First-principles data

Calculations on Zr3TcZn2 in P4/mmm with r²SCAN yield a magnitude of e²qQ/h at the Zn site of 1.82 MHz and a position of the highest-frequency peak in the zinc NQR spectrum of 0.545 MHz.
With r²SCAN, we obtain for Gd3FeGaS7 in P63 a formation energy per atom of -1.74 eV per atom.
With r²SCAN, we obtain for V5Cr4Co in P4/mmm, tetragonal a bare conduction-electron plasma energy Ep of 4.65 eV, a lowest bare plasma energy over all polarisations of 3.70 eV, a lowest plasmon energy of 10.55 eV, an αs (opaque sample) of 41 %, a visible transmittance T_vis at a film thickness of 10 nm of 13 % and a spectral width of the indefinite-permittivity range of 0.00 eV.
With r2SCAN+U, we obtain for K2NpF6 in Immm, orthorhombic a shortest Np–F bond length of 2.20 angstrom and a shortest K–F bond length of 2.66 angstrom.